First-principles data

According to HSE06+D3, MgCdSn2P4 (space group I-4) has an average volume per atom of 24 Å³/atom.
According to an optimally tuned hybrid (PBE-based), La3AlTe6 (space group Cmc21) has a tuned fraction of short-range exact exchange of 33.1 % and a Wannier spread Ω of the orbital used for tuning of 3.86 Å².
At the r2SCAN+rVV10 level, Sn5SbTe4 (space group I4/mmm) shows a calculated density of 6.59 g cm⁻³, a decomposition energy ΔE_d (compound minus competing phases) of 17 meV/atom, an E_coh per atom of 3.23 eV per atom and a D(E_F) of 0.24 per eV per atom.
At the r2SCAN level, D019 Ni3Sn (element: Sn) shows a maximum isomer shift difference Δδ between ¹¹⁹Sn sites of 0.00 mm/s and a ¹¹⁹Sn Mössbauer quadrupole splitting ΔE_Q of 0.11 mm/s.